DFT results

crystal  case  functional  remark  A_iso(P-31) at the site of maximum spin density, q = +1 [MHz]
P on Si's site with added H near the interface of SiO2 on Si(001) (model 3)  3.4 Å into the Si from interface 1  HSE  one site in one model; this method missed its lab check  462.8